Calculated properties

We ran DFT (PBEsol) on antimony incorporated on the sulfur sublattice (site 3 of 5) in Zn2Pb3S5 [Cm, No. 8] (1 in 15) (remark: doubtful) and found that its total spin moment per cell is 0.307 μB and its highest spin moment of any atom is 0.060 μB.

We ran mTASK on a neutral Te interstitial in Ag2Te3Mo3O16 [C2] (24-atom cell) (remark: doubtful: a missing or small moment may come from starting with too little spin, or none) and found that its total spin moment per cell is 0.000 μB and its highest spin moment of any atom is 0.055 μB.

We ran r2SCAN meta-GGA on sulfur incorporated on the arsenic sublattice in CrAs2 [Pnn2, No. 34] (1 in 24) (remark: doubtful) and found that its total spin moment per cell is 0.027 μB and its highest spin moment of any atom is 2.750 μB.

We ran DFT (PBEsol) on cadmium incorporated on the sodium sublattice (6-fold site) in W4LaNa5O16 [I4_1/a, No. 88] (1 in 10) and found that its total spin moment per cell is 1 μB and its highest spin moment of any atom is 0.191 μB.

When Au substituting for Sn in 4H-SnS2 [P63mc] (1 in 18) is calculated with r2SCAN meta-GGA, the total spin moment per cell is 1 μB and the highest spin moment of any atom is 0.256 μB.

We ran DFT-LDA on a neutral gallium monovacancy in GaIn2Se3 [C2/m, No. 12] (36-atom cell) and found that its total spin moment per cell is 1 μB and its highest spin moment of any atom is 0.515 μB.

We ran DFT (PBEsol) on silicon incorporated on the aluminum sublattice (next to 4 P) in Al4P3As [P-4m2, No. 115] (1 in 16) (remark: doubtful) and found that its total spin moment per cell is 0.159 μB and its highest spin moment of any atom is 0.016 μB.

We ran HLE16 on Ba substituting for La in Sr2LaTaO6 [P21/c] (1 in 4) and found that its total spin moment per cell is 1.001 μB and its highest spin moment of any atom is 0.190 μB.

When nickel incorporated on the silicon sublattice in chalcopyrite MgSiP2 [I-42d, No. 122] (1 in 16) is calculated with DFT (PBEsol), the total spin moment per cell is 2 μB and the highest spin moment of any atom is 0.614 μB.

When a neutral oxygen interstitial in SnNiCu2O4 [P2/m, No. 10] (32-atom cell) is calculated with r2SCAN+rVV10, the total spin moment per cell is 10 μB and the highest spin moment of any atom is 1.663 μB.

We ran DFT (PBEsol) on gallium incorporated on the tin sublattice in SnSrF6 [R-3, No. 148] (1 in 4) and found that its total spin moment per cell is 1 μB and its highest spin moment of any atom is 0.156 μB.

We ran HSE06 hybrid DFT on a neutral sulfur monovacancy (next to 1 Cu, 2 Ni and 1 S) in CuNi3S8 [R-3, No. 148] (24-atom cell) (remark: doubtful) and found that its total spin moment per cell is 0.000 μB and its highest spin moment of any atom is 1.358 μB.